Calculated properties

1. L12 Fe3Ni (Pm-3m): PBEsol (remark: doubtful) compression modulus 60 GPa